Computed values

Co7Ti4Ge6 in Im-3m, Ga at the Ti position, 1 in 8; HSE; density of states within about 0.4 eV of the Fermi level 0.553 states/eV per atom
ZnCuLa2Si2 in P-6m2, neutral Si on the Cu site, 24-atom cell; r²SCAN; density of states within about 0.4 eV of the Fermi level 0.518 states/eV per atom
Ni2TiHf2 in C2/m; r²SCAN; density of states within about 0.4 eV of the Fermi level 1.000 states/eV per atom
V2TaZrGe2 in P4mm, Hf at the Zr position, 1 in 4; r²SCAN; density of states within about 0.4 eV of the Fermi level 0.441 states/eV per atom
ZnPt2CaSi in P4/nmm; r²SCAN; density of states within about 0.4 eV of the Fermi level 0.440 states/eV per atom
Mg4Ag6InHg in P2/m; rev-vdW-DF2; density of states within about 0.4 eV of the Fermi level 0.246 states/eV per atom
Sn2Nb2ZrHf in I4mm, Ga at the Sn position (next to 4 Hf, 4 Nb and 1 Zr), 1 in 10; GGA-PBEsol; density of states within about 0.4 eV of the Fermi level 0.610 states/eV per atom
Al2Co3Mn in P4/mmm, Hg at the Al position, 1 in 8; r²SCAN; density of states within about 0.4 eV of the Fermi level 0.671 states/eV per atom; spin polarisation near the Fermi level 17.12 %; net spin moment of the cell 18.85 μB; largest spin moment on one atom 3.344 μB